Calculated properties

Crystal & Space group & System & Method & Result \\
\hline
Mg2SbI & R-3m, No. 166 & - & r2SCAN+rVV10 & density ρ 4.14 g cm⁻³; signed distance to the hull of all other phases (positive above) 40 meV per atom; cohesive energy 2.70 eV atom⁻¹ \\
NaCaSb & Pnma, No. 62 & - & r²SCAN & density ρ 3.24 g cm⁻³; signed distance to the hull of all other phases (positive above) 35 meV per atom; cohesive energy 2.83 eV atom⁻¹ \\
ordered NaCaI1.5Br1.5 & R32, No. 155 & - & r²SCAN & density ρ 3.41 g cm⁻³; cohesive energy 3.25 eV atom⁻¹ \\
K7Se & P4/nmm, No. 129 & ISPIN = 1 & r²SCAN & density ρ 1.18 g cm⁻³; cohesive energy 1.49 eV atom⁻¹; density of states at the Fermi level 0.521 per eV per atom \\